DFT-LDA gives ordered AlSe<sub>0.75</sub>S<sub>0.25</sub> in P3m1 a V/N of 23.2 A^3/atom.